YCoZn4 (F-43m, cubic) by DFT-PBEsol -> harmonic mean of the directional hole effective masses 0.178 m0, optical transition energy (median) 1.710 eV
HfFeNi6 (P4/mmm), +1% uniaxial strain along [001] by DFT-PBEsol -> average strain perpendicular to the loading direction -0.365 %
IrPd2 (Pnma, orthorhombic) by PET-OMat-S (machine-learned potential) -> incompressibility 198 GPa
KBaP (F-43m, cubic) by DFT-r2SCAN -> Poisson's ratio (Hill) 0.295, polycrystalline longitudinal sound velocity 3.710 km/s, shear sound speed (polycrystalline) 2.000 km/s, Debye temperature from elastic constants 199.2 K